GaSb (space group F-43m) doped with 5.5×10²⁰ cm⁻³ Ge occupying 3.12% of the Sb sublattice (periodically repeated neutral impurity, at the pure host's r2SCAN+rVV10 lattice constants, SOC not included) was studied in TASK on r2SCAN geometries (remark: not checked against measurements), where its calculated band gap Eg of the undoped host equals 0.891 eV. Within r2SCAN+rVV10, the ligand transfer F* + CCl4 → Cl* + CFCl3, which hands Cl to a top La atom (originally bonded to 9 F) on LaF3 surface with (0001) orientation (surface unit cell of 1.33 nm²) (remark: not checked against measurements) is found to have a binding energy of the reactant on the surface before reaction (negative if bound) of -0.56 eV. A Cl atom (bonded to Si, and to W of the surface; one of 4 alike) of intact adsorbed Si2Cl6 on W(110) (clean surface) (adsorbed at an areal density of 0.88/nm²) was studied in RPBE ΔSCF on r2SCAN+rVV10 geometries (remark: its lab check passed, but had no case like this; at best metastable, as a reacted form is lower), where its BE(Cl 2p3/2) relative to the Fermi edge with single-line experimental calibration equals 200.42 eV. Within rev-vdW-DF2, Al(CH3)2Cl(ad) → Al(CH3)2(ad) + Cl(ad) on Al/Sc-terminated Al3Sc(111) precovered with 5.2 × 10¹⁴ I atoms/cm² (1.16 nm² surface supercell) (remark: this method missed its lab check on clean surfaces' barriers; the layer rearranges into a higher form than its reference, and a lower one may exist; the saddle has no imaginary mode on a rigid slab) is found to have a barrier height from the adsorbed reactant to the transition state of 0.41 eV.